DFT results

VO [#166] by HSE06 hybrid DFT → net spin moment 1.50 Bohr magnetons per atom